Computed values

CoTi2Te4 [C2/m, monoclinic] | DFT (r2SCAN) | formation energy from the elements: -0.64 eV per atom
Mn2TaSi [Fm-3m, cubic] | DFT (r2SCAN) | formation energy from the elements: -0.27 eV per atom
K2TaF8 [P-1, triclinic] | DFT (r2SCAN) | formation energy from the elements: -3.08 eV per atom
RbKSe5 [Cm, monoclinic] | r²SCAN+rVV10 | formation energy from the elements: -0.70 eV per atom
Ba2BeP2 [Ibam, orthorhombic] | r²SCAN+rVV10 | formation energy from the elements: -1.08 eV per atom
Au5In2 [C2/c, monoclinic] | DFT (r2SCAN) | formation energy from the elements: -0.15 eV per atom
Ba5SrS6 [C2/m, monoclinic] | r²SCAN+rVV10 | formation energy from the elements: -2.45 eV per atom
Mg2CuIn2 [Ibam, orthorhombic] | DFT (r2SCAN) | formation energy from the elements: -0.05 eV per atom